- cubic In2O3, pair made of Sn incorporated on the In sublattice and Zn incorporated on the In sublattice (Sn_In–Zn_In), charge +1, spin 1/2, on the In site with 6 O at a mean 2.19 Å and the In site with 6 O at a mean 2.19 Å, about C1 symmetry, nucleus: In with 6 O at 2.15 to 2.27 Å, 2.27 Å from the atom with the most spin: DD-PBE0 on HSE06 geometries (remark: a lower, rearranged state exists) e²Qq/h of ¹¹⁵In 171 MHz, Voronoi spin population of the atom -0.005 electrons